First-principles data

r2SCAN run on Hf₆MoSb₂ [P6̄2m, no. 189] finished: density of states at the Fermi level with spin-orbit coupling = 0.57 per eV per atom
r2SCAN run on HfCo8Zn3 [P3m1] finished: density of states at the Fermi level with spin-orbit coupling = 0.83 per eV per atom, cohesion energy calculated with SO coupling = 3.99 eV per atom
r2SCAN run on Y₃Pt₂AgIn₃ [P6̄2m, no. 189] finished: density of states at the Fermi level with spin-orbit coupling = 0.41 per eV per atom
r2SCAN run on Y₄ZrIr₅ [P4/mmm, no. 123] finished: density of states at the Fermi level with spin-orbit coupling = 0.40 per eV per atom, cohesion energy calculated with SO coupling = 6.24 eV per atom
r2SCAN run on Pd₆SnTe₂ [I4mm, no. 107] finished: density of states at the Fermi level with spin-orbit coupling = 0.40 per eV per atom
r2SCAN run on MnPd₇Sb₂As₂ [I4/mmm, no. 139] finished: density of states at the Fermi level with spin-orbit coupling = 0.38 per eV per atom
r2SCAN run on MgAg₃Au₂ [Cmmm, no. 65] finished: density of states at the Fermi level with spin-orbit coupling = 0.27 per eV per atom
r2SCAN run on Hf2Nb4C3P3 [C2/c] finished: density of states at the Fermi level with spin-orbit coupling = 0.26 per eV per atom, cohesion energy calculated with SO coupling = 6.89 eV per atom
r2SCAN run on Sc₁₁Pt₄Ga₉ [Cmmm, no. 65] finished: density of states at the Fermi level with spin-orbit coupling = 0.44 per eV per atom
r2SCAN run on Mg6AlBi [Amm2] finished: density of states at the Fermi level with spin-orbit coupling = 0.36 per eV per atom
r²SCAN+rVV10 run on TaNb₂Te₆ [C2/m, no. 12] finished: density of states at the Fermi level with spin-orbit coupling = 0.34 per eV per atom
r2SCAN run on TaNbS [P4/nmm, no. 129] finished: density of states at the Fermi level with spin-orbit coupling = 0.58 per eV per atom, cohesion energy calculated with SO coupling = 6.37 eV per atom